With r2SCAN+rVV10, we obtain for Fm-3m ZrB12(110) on Pnnm RuSb2(110) a shortest interfacial contact distance of 2.20 Å and a dipole potential step across the interface of 0.612 eV. Calculations on CdSnP₂(110) (I4̄2d) covered by ScPt(110) (Pm3̄m) with r2SCAN+rVV10 (remark: this method failed a lab check: work of separation) yield a work of separation of 2.01 J/m^2.